DFT results

We ran r2SCAN on Si on the Hf site next to interstitial O in ferroelectric orthorhombic HfO2 (charge +2, at a 3-fold site of O, C1 symmetry, local vibrational mode: the 3rd highest of 4) (remark: its lab check passed, but had no case like this) and found that its Δω_harm (²⁸Si→³⁰Si at defect Si) is -5.9 cm-1 and its ¹⁶O → ¹⁸O isotope shift of the harmonic frequency (both defect O atoms substituted) is -3.8 cm-1.